## cubic boron nitride, complex formed by a carbon dopant on a boron site and a silicon dopant on a boron site, charge +1, spin 1/2, about Cs symmetry, nucleus: N with 2 B at 1.49 Å and 1 Si at 1.63 Å, 2.07 Å from the atom with the most spin
PBEsol on HSE06 geometries results
remark: this charge is never the stable one
a$_{iso}$(¹⁴N): 64.6 MHz
dipolar hyperfine coupling T of ¹⁴N (A∥ = A$_{iso}$ + 2T): 7.12 MHz
¹⁴N quadrupole coupling constant e²qQ/h: -1.06 MHz
Voronoi atomic spin population ρ: 0.140 electrons

## α-gallium nitride, complex formed by an arsenic dopant on a nitrogen site and a manganese dopant on a gallium site, charge 0, spin 2, about C3v symmetry, nucleus: N with 4 Ga at 1.99 to 2.01 Å, 2.54 Å from the atom with the most spin
DFT-HSE06 results
a$_{iso}$(¹⁴N): 1.64 MHz
dipolar hyperfine coupling T of ¹⁴N (A∥ = A$_{iso}$ + 2T): 0.21 MHz
¹⁴N quadrupole coupling constant e²qQ/h: 0.53 MHz
quadrupolar asymmetry parameter η$_{Q}$: 0.00
Voronoi atomic spin population ρ: 0.018 electrons
PAW-sphere s spin population of the atom: 0.002 electrons

## wurtzite aluminum nitride, complex formed by a calcium dopant on an aluminum site and a zinc dopant on an aluminum site, charge 0, spin 1, about C1 symmetry, nucleus: N with 3 Al at 1.90 to 1.94 Å and 1 Ca at 2.23 Å, with the most spin
r2SCAN on HSE06 geometries results
remark: in a test radical the isotropic part was over 25% off the all-electron value
a$_{iso}$(¹⁴N): 20.4 MHz
dipolar hyperfine coupling T of ¹⁴N (A∥ = A$_{iso}$ + 2T): 16.4 MHz

## wurtzite zinc oxide, interstitial nitrogen, charge 0, spin 1/2, about Cs symmetry, nucleus: N with 1 O at 1.36 Å and 2 Zn at 1.93 to 1.94 Å, part of the defect and with the most spin
DD-PBE0 on HSE06 geometries results
a$_{iso}$(¹⁴N): 30.5 MHz
dipolar hyperfine coupling T of ¹⁴N (A∥ = A$_{iso}$ + 2T): 38.2 MHz
¹⁴N quadrupole coupling constant e²qQ/h: -5.87 MHz
Voronoi atomic spin population ρ: 0.743 electrons

## hafnium silicate (I4$_{1}$/amd, no. 141), complex formed by a boron dopant on a silicon site and a nitrogen dopant on an oxygen site, charge +3, spin 1/2, about C1 symmetry, nucleus: N with 1 O at 1.17 Å, part of the defect and with the most spin
PBEsol on HSE06 geometries results
a$_{iso}$(¹⁴N): 10.9 MHz
dipolar hyperfine coupling T of ¹⁴N (A∥ = A$_{iso}$ + 2T): 38.6 MHz
¹⁴N quadrupole coupling constant e²qQ/h: 6.41 MHz
Voronoi atomic spin population ρ: 0.672 electrons

## disilicon dinitride oxide (Cmc2$_{1}$, no. 36), complex formed by nitrogen on the oxygen site and oxygen on the nitrogen site, charge +1, spin 1/2, about C1 symmetry, nucleus: N with 2 Si at 1.66 to 1.70 Å, part of the defect and with the most spin
DD-PBE0 on HSE06 geometries results
a$_{iso}$(¹⁴N): 28.8 MHz
dipolar hyperfine coupling T of ¹⁴N (A∥ = A$_{iso}$ + 2T): 38.3 MHz
¹⁴N quadrupole coupling constant e²qQ/h: 5.53 MHz
Voronoi atomic spin population ρ: 0.835 electrons

## β-Si3N4 (P63/m), Re on Si's site, charge +2, spin 1/2, about Cs symmetry, nucleus: N with 2 Si at 1.78 to 1.80 Å and 1 Re at 1.84 Å, 1.84 Å from the atom with the most spin, mean of 2 alike
r2SCAN on HSE06 geometries results
remark: in a test radical the isotropic part was over 25% off the all-electron value
a$_{iso}$(¹⁴N): -2.38 MHz
dipolar hyperfine coupling T of ¹⁴N (A∥ = A$_{iso}$ + 2T): 1.88 MHz

## C (Fd-3m), N on C's site next to Si on C's site, charge 0, spin 1/2, about Cs symmetry, nucleus: N with 2 C at 1.44 Å and 1 Si at 1.65 Å, part of the defect, 2.04 Å from the atom with the most spin
DFT-HSE06 results
a$_{iso}$(¹⁴N): 91.8 MHz
dipolar hyperfine coupling T of ¹⁴N (A∥ = A$_{iso}$ + 2T): 10.3 MHz
Voronoi atomic spin population ρ: 0.182 electrons
PAW-sphere s spin population of the atom: 0.029 electrons
net p-electron spin within the atom's projector augmented-wave sphere: 0.124 electrons

## 4H-silicon carbide (P6$_{3}$mc, no. 186), complex formed by a magnesium dopant on a silicon site and a nitrogen dopant on a carbon site, 4H polytype, charge 0, spin 1/2, on the hexagonal site of C and the quasi-cubic site of Si, about C1 symmetry, nucleus: N with 3 Si at 1.82 to 1.83 Å and 1 Mg at 2.07 Å, part of the defect, 3.48 Å from the atom with the most spin
DFT-HSE06 results
a$_{iso}$(¹⁴N): -0.02 MHz
dipolar hyperfine coupling T of ¹⁴N (A∥ = A$_{iso}$ + 2T): 0.57 MHz
¹⁴N quadrupole coupling constant e²qQ/h: -2.18 MHz
quadrupolar asymmetry parameter η$_{Q}$: 0.08
Voronoi atomic spin population ρ: 0.007 electrons
net p-electron spin within the atom's projector augmented-wave sphere: 0.006 electrons

## monoclinic zirconia, complex formed by a nitrogen dopant on an oxygen site and a nitrogen dopant on an oxygen site, charge +2, spin 1, on the O site with 3 Zr at a mean 2.09 Å and the O site with 3 Zr at a mean 2.09 Å, about C1 symmetry, nucleus: N with 1 N at 1.26 Å and 3 Zr at 2.29 to 2.38 Å, part of the defect, 1.26 Å from the atom with the most spin
r2SCAN on HSE06 geometries results
remark: the ground state is unsure; in a test radical the isotropic part was over 25% off the all-electron value
a$_{iso}$(¹⁴N): 17.8 MHz
dipolar hyperfine coupling T of ¹⁴N (A∥ = A$_{iso}$ + 2T): -9.50 MHz

## HZO (Pc, no. 7), complex formed by a nitrogen dopant on an oxygen site and a silicon dopant on a hafnium site, polar orthorhombic phase, Hf and Zr in alternate (001) planes, charge 0, spin 1/2, on the O site with 2 Hf and 1 Zr at a mean 2.11 Å, about C1 symmetry, nucleus: N with 1 Si at 1.83 Å, 1 Hf at 2.25 Å and 1 Zr at 2.32 Å, part of the defect and with the most spin
DD-PBE0 on HSE06 geometries results
remark: this charge is never the stable one
a$_{iso}$(¹⁴N): 24.2 MHz
dipolar hyperfine coupling T of ¹⁴N (A∥ = A$_{iso}$ + 2T): 38.3 MHz
¹⁴N quadrupole coupling constant e²qQ/h: 4.88 MHz
Voronoi atomic spin population ρ: 0.839 electrons